Computed values

Sb$_{2}$Se$_{2}$S, freestanding sheet by DFT-PBEsol → mean nearest-neighbor separation 2.631 Å, vertical distance between the top and bottom atoms 5.961 Å, lattice constant a 3.927 Å, b 9.885 Å, nearest-neighbor distance averaged over S atoms 2.536 Å, nearest-neighbor distance averaged over Se atoms 2.702 Å
SrPdF6 (R-3m), (11-20) surface, 3.6 Å film by hybrid DFT (HSE06) → mean nearest-neighbor separation 1.983 Å, z$_{max}$ − z$_{min}$ of the slab's atomic positions 2.566 Å, shortest nearest-neighbor distance 1.907 Å
Pd$_{2}$Ga$_{2}$Al, (10$\bar{1}$0) slab, around 11 Å in thickness, indices relative to the ordered structure's axes, outermost Ga exchanged for Zn by DFT-PBEsol → mean nearest-neighbor separation 2.500 Å, vertical distance between the top and bottom atoms 9.534 Å, first-neighbor distance from a substitutional site to the film's host atoms 2.515 Å
SnPtS$_{2}$Se$_{2}$ (Cm, no. 8), freestanding sheet, 1-layer slab by HSE06+D3 → mean nearest-neighbor separation 2.456 Å, vertical distance between the top and bottom atoms 2.886 Å, lattice constant a 3.663 Å, b 6.317 Å
MgRh$_{2}$Si(001) surface (Cmcm, no. 63), t$_{film}$ = 14.0 Å by DFT (r2SCAN) → mean nearest-neighbor separation 2.429 Å, z$_{max}$ − z$_{min}$ of the slab's atomic positions 13.23 Å, shortest nearest-neighbor distance 2.273 Å
ilmenite-type calcium metastannate(10$\bar{1}$1) surface, t$_{film}$ = 13.6 Å by hybrid DFT (HSE06) → mean nearest-neighbor separation 2.068 Å, z$_{max}$ − z$_{min}$ of the slab's atomic positions 13.05 Å, shortest nearest-neighbor distance 1.922 Å
Au3Ga2Al (Pmmn), (001) surface, 5.2 Å film by DFT (r2SCAN) → mean nearest-neighbor separation 2.570 Å, z$_{max}$ − z$_{min}$ of the slab's atomic positions 3.205 Å, shortest nearest-neighbor distance 2.554 Å
TiIr, (010) slab, film thickness ca. 8 Å, Miller indices {110} in the underlying tetragonal lattice, Pt substitution at the outermost Ir positions by DFT-PBEsol → mean nearest-neighbor separation 2.646 Å, vertical distance between the top and bottom atoms 6.426 Å, first-neighbor distance from a substitutional site to the film's host atoms 2.595 Å
Zr2SSe3 (Pmn21), sheet, 1 layer by HSE06+D3 → mean nearest-neighbor separation 2.620 Å, vertical distance between the top and bottom atoms 3.172 Å, lattice constant a 3.753 Å, b 6.496 Å
AgInSn2 (P4/mmm), (110) surface, 9.3 Å film by DFT (r2SCAN) → mean nearest-neighbor separation 2.975 Å, z$_{max}$ − z$_{min}$ of the slab's atomic positions 7.517 Å, shortest nearest-neighbor distance 2.847 Å
TaNi$_{3}$, (0001) slab, thickness of about 13 Å, with substitution of the outermost Ni by Fe by DFT-PBEsol → mean nearest-neighbor separation 2.505 Å, vertical distance between the top and bottom atoms 10.59 Å, first-neighbor distance from a substitutional site to the film's host atoms 2.512 Å
PtPd8Sn2 (Immm), (001) surface, 17.8 Å film by DFT (r2SCAN) → mean nearest-neighbor separation 2.689 Å, z$_{max}$ − z$_{min}$ of the slab's atomic positions 16.21 Å, shortest nearest-neighbor distance 2.632 Å
Nb3Cu2 (I4/mmm), (110) surface, 4.6 Å film by DFT (r2SCAN) → mean nearest-neighbor separation 2.582 Å, z$_{max}$ − z$_{min}$ of the slab's atomic positions 2.223 Å, shortest nearest-neighbor distance 2.513 Å
YPd$_{6}$Zn$_{5}$, (010) slab, film thickness ca. 12 Å, Miller indices {110} in the underlying tetragonal lattice, Ni substitution at the outermost Pd positions by DFT-PBEsol → mean nearest-neighbor separation 2.592 Å, vertical distance between the top and bottom atoms 10.45 Å, first-neighbor distance from a substitutional site to the film's host atoms 2.422 Å
PdZnIn$_{4}$(101) surface (P4/mmm, no. 123), t$_{film}$ = 3.7 Å by DFT (r2SCAN) → mean nearest-neighbor separation 2.711 Å, z$_{max}$ − z$_{min}$ of the slab's atomic positions 1.644 Å, shortest nearest-neighbor distance 2.689 Å
IrPTe(001) surface (P2$_{1}$/c, no. 14), t$_{film}$ = 6.0 Å by DFT (r2SCAN) → mean nearest-neighbor separation 2.366 Å, z$_{max}$ − z$_{min}$ of the slab's atomic positions 4.328 Å, shortest nearest-neighbor distance 2.245 Å
Sc$_{3}$PdAl$_{3}$Si$_{2}$(10$\bar{1}$0) surface (P$\bar{6}$2m, no. 189), t$_{film}$ = 5.7 Å by DFT (r2SCAN) → mean nearest-neighbor separation 2.626 Å, z$_{max}$ − z$_{min}$ of the slab's atomic positions 4.591 Å, shortest nearest-neighbor distance 2.551 Å
BaGdO$_{3}$(10$\bar{1}$0) surface (R$\bar{3}$c, no. 167), t$_{film}$ = 3.6 Å by DFT-PBEsol → mean nearest-neighbor separation 2.208 Å, z$_{max}$ − z$_{min}$ of the slab's atomic positions 3.001 Å
VNiGe (P21/m), (001) surface, 20.1 Å film by DFT (r2SCAN) → mean nearest-neighbor separation 2.401 Å, z$_{max}$ − z$_{min}$ of the slab's atomic positions 18.03 Å, shortest nearest-neighbor distance 2.309 Å
In$_{3}$Ga$_{2}$P$_{2}$As$_{3}$(010) surface (Cm, no. 8), t$_{film}$ = 4.1 Å by hybrid DFT (HSE06) → mean nearest-neighbor separation 2.420 Å, z$_{max}$ − z$_{min}$ of the slab's atomic positions 3.113 Å, shortest nearest-neighbor distance 2.290 Å
V2IrC (R3m), (11-20) surface, 8.5 Å film by DFT (r2SCAN) → mean nearest-neighbor separation 2.107 Å, z$_{max}$ − z$_{min}$ of the slab's atomic positions 7.288 Å, shortest nearest-neighbor distance 1.959 Å
CaVO3, (100) film, about 8 Å thick, with Se for the outermost O by DFT-PBEsol → mean nearest-neighbor separation 1.995 Å, vertical distance between the top and bottom atoms 8.992 Å, first-neighbor distance from a substitutional site to the film's host atoms 2.311 Å
Ni$_{2}$AgIn$_{2}$, (0001) slab, around 10 Å in thickness, indices relative to the ordered structure's axes, outermost In exchanged for Bi by DFT-PBEsol → mean nearest-neighbor separation 2.569 Å, vertical distance between the top and bottom atoms 8.991 Å, first-neighbor distance from a substitutional site to the film's host atoms 2.609 Å
Sc$_{2}$InN(001) surface (Cmcm, no. 63), t$_{film}$ = 4.5 Å by DFT (r2SCAN) → mean nearest-neighbor separation 2.388 Å, z$_{max}$ − z$_{min}$ of the slab's atomic positions 2.743 Å, shortest nearest-neighbor distance 2.151 Å
SrPdAuAs$_{2}$(100) surface (P4/nmm, no. 129), t$_{film}$ = 6.7 Å by DFT (r2SCAN) → mean nearest-neighbor separation 2.674 Å, z$_{max}$ − z$_{min}$ of the slab's atomic positions 4.989 Å, shortest nearest-neighbor distance 2.455 Å
AuAl(001) surface (P4/nmm, no. 129), t$_{film}$ = 15.8 Å by DFT (r2SCAN) → mean nearest-neighbor separation 2.560 Å, z$_{max}$ − z$_{min}$ of the slab's atomic positions 13.74 Å, shortest nearest-neighbor distance 2.482 Å
Y$_{2}$PtAl(110) surface (P4/mmm, no. 123), t$_{film}$ = 7.5 Å by DFT (r2SCAN) → mean nearest-neighbor separation 2.982 Å, z$_{max}$ − z$_{min}$ of the slab's atomic positions 5.223 Å, shortest nearest-neighbor distance 2.820 Å
Y$_{3}$Ir$_{2}$AgIn$_{3}$(10$\bar{1}$0) surface (P$\bar{6}$2m, no. 189), t$_{film}$ = 13.1 Å by DFT (r2SCAN) → mean nearest-neighbor separation 2.809 Å, z$_{max}$ − z$_{min}$ of the slab's atomic positions 11.78 Å, shortest nearest-neighbor distance 2.725 Å
CsCl-type CaPd (Pm-3m), (110) surface, 12.3 Å film by DFT (r2SCAN) → mean nearest-neighbor separation 2.951 Å, z$_{max}$ − z$_{min}$ of the slab's atomic positions 10.12 Å, shortest nearest-neighbor distance 2.865 Å
NbPtAu(010) surface (Cmcm, no. 63), t$_{film}$ = 14.9 Å by DFT (r2SCAN) → mean nearest-neighbor separation 2.802 Å, z$_{max}$ − z$_{min}$ of the slab's atomic positions 13.23 Å, shortest nearest-neighbor distance 2.775 Å
LiLa$_{2}$SbO$_{6}$(010) surface (P2$_{1}$/c, no. 14), t$_{film}$ = 8.6 Å by hybrid DFT (HSE06) → mean nearest-neighbor separation 2.021 Å, z$_{max}$ − z$_{min}$ of the slab's atomic positions 7.799 Å, shortest nearest-neighbor distance 1.912 Å
Sc$_{2}$S$_{3}$ (discandium trisulfide) (Fddd, no. 70), (001)-oriented surface, t$_{film}$ = 21.8 Å by hybrid DFT (HSE06) → mean nearest-neighbor separation 2.524 Å, z$_{max}$ − z$_{min}$ of the slab's atomic positions 20.22 Å, shortest nearest-neighbor distance 2.432 Å